Computed values

1. LaPt2Zn2 in I4/mmm, (100)-oriented surface, 6.0 Å film: r²SCAN (remark: doubtful) average DOS within approximately ±0.2 eV of the Fermi level 0.322 states/eV per atom
2. PdAu2Zn2 in R-3m, (0001)-oriented surface, 9.5 Å film: HISS (remark: doubtful) average DOS within approximately ±0.2 eV of the Fermi level 0.191 states/eV per atom
3. URh2Ge2 in P4/nmm, (100) surface, 8.3 Å film: rVV10 (remark: not the ground state) average DOS within approximately ±0.2 eV of the Fermi level 1.179 states/eV per atom, spin polarisation near the Fermi level 53.77 %, largest single-site spin moment (m_max) 1.822 μ_B
4. Y2Pt6P in R-3m, (0001)-oriented surface, 17.0 Å film: HSE average DOS within approximately ±0.2 eV of the Fermi level 0.257 states/eV per atom
5. Au2Ga5, (001)-cut slab, about 10 Å thick (on the ordered crystal's own axes), with Ag for the outermost Au: HSE average DOS within approximately ±0.2 eV of the Fermi level 0.287 states/eV per atom
6. epsilon-FeSi-type NiSi, (001)-oriented surface, 6.7 Å film: BLYP average DOS within approximately ±0.2 eV of the Fermi level 0.365 states/eV per atom
7. V3C in Cmcm, (110)-oriented surface, 8.4 Å film: HSE average DOS within approximately ±0.2 eV of the Fermi level 0.362 states/eV per atom
8. CoNi3Cu4 in R3m: r2SCAN+rVV10 average DOS within approximately ±0.2 eV of the Fermi level 0.706 states/eV per atom, spin polarisation near the Fermi level -55.11 %, largest single-site spin moment (m_max) 1.929 μ_B